With r2SCAN, we obtain for Au1 P1 Sr1 in P-6m2 a magnetic moment of 0.00 μ_B/atom.

Calculations on K3Cu3As2 in R-3m with DD-r²SCANH with spin-orbit coupling yield a computed bandgap energy of 2.32 eV.

With PBE, we obtain for lithium silicofluoride (Li2SiF6) in P42/mnm a cell volume per atom of 10.1 Å^3/atom.

Calculations on Cu2BeS2 in Ibam with HSE06 yield a computed direct band gap of 1.54 eV, a crystal density of 4.47 g cm⁻³ and a formation energy with respect to competing phases of 143 meV/atom.

With r²SCAN+rVV10, we obtain for Cd1 F6 Hg1 Sr1 in P-6 a crystal density of 7.44 g cm⁻³, a formation energy with respect to competing phases of 11 meV/atom and an atomisation energy per atom of 3.85 eV/atom.

Calculations on B1 Be7 P3 in I213 with r2SCAN yield a cell volume per atom of 11.3 Å^3/atom.

With r2SCAN, we obtain for tripotassium nonachloroditungstate (K3W2Cl9) in R3 a crystal density of 3.64 g cm⁻³, a formation energy with respect to competing phases of 29 meV/atom and an atomisation energy per atom of 3.70 eV/atom.

With G0W0 with spin-orbit coupling, we obtain for As6 Ca5 Ga2 in Pbam a computed bandgap energy of 0.94 eV.

Calculations on Cu1 Hf1 N1 S1 in R-3m with HSE06 yield a computed bandgap energy of 1.84 eV.

Calculations on Cu1 Pd2 Zn1 in Fm-3m (NSP calculation) with r2SCAN yield a bulk modulus K of 170 GPa.

With r²SCAN+rVV10, we obtain for Li1 P1 Sr1 in Pnma a cell volume per atom of 21.4 Å^3/atom.

With PBE, we obtain for Gd2RhPd3Sn2 in P-4m2 a crystal density of 10.25 g cm⁻³, a formation energy with respect to competing phases of 40 meV/atom, an atomisation energy per atom of 4.60 eV/atom and a total DOS at the Fermi energy of 0.58 per eV per atom.

With r2SCAN, we obtain for Ni1 Pb1 Y1 in P-62m a heat of formation of -0.49 eV/atom.

With r2SCAN, we obtain for H6 P1 Si3 in I213 an electronic dielectric permittivity εel (r2SCAN meta-GGA) of 1.70.

With r2SCAN, we obtain for O5 Ra2 Tl2 in Cc a heat of formation of -1.70 eV/atom.

With r²SCAN+rVV10, we obtain for Pb2 Te4 Tl1 in P-3m1 a magnetic moment of 0.00 μ_B/atom.